Computed values

compound & space group & system & lab value & theory & result \\
\hline
Sn6H18F2N2Pd & C2/m & at 3 GPa & - & HSE06 & theoretical direct gap Eg,dir 3.143 eV \\
SrCa5Se6 & C2/m & - & - & HSE06 & theoretical direct gap Eg,dir 3.726 eV \\
Mg2C & Fm-3m, #225 & -1.5% biaxial strain in the (001) plane & - & optB88-vdW & theoretical direct gap Eg,dir 1.785 eV \\
zinc-blende CdTe & F-43m, #216 & - & band gap = 1.5 eV (zinc blende) & GLLB-SC & theoretical direct gap Eg,dir 1.333 eV \\
Cs2AgRhCl6 & Fm-3m, #225 & - & - & r2SCAN & theoretical direct gap Eg,dir 0.995 eV \\
Rb2VSeCl5 & I4mm & - & - & r2SCANh & theoretical direct gap Eg,dir 1.762 eV; optical transition energy (median) 5.256 eV \\
SnZrO3 & P4mm, #99 & +0.5% uniaxial strain along [110] & - & PBEsol & theoretical direct gap Eg,dir 1.998 eV \\
PbS & Amm2, #38 & - & PbS (rocksalt, Fm-3m): smallest direct gap = 0.41 eV (300 K, direct) & GW (G0W0@r2SCAN) & theoretical direct gap Eg,dir 1.087 eV \\